Calculated properties

According to r²SCAN with semicore states, a Zn atom (bonded to 5 O at 2.00 to 2.20 Å) in InGaZnO<sub>4</sub> in the amorphous state (sample 3, generated by quenching, no defect introduced) (remark: such values missed their lab check; a learned potential made the glass) has a nuclear quadrupole coupling constant C_Q of ⁶⁷Zn of 10.6 MHz.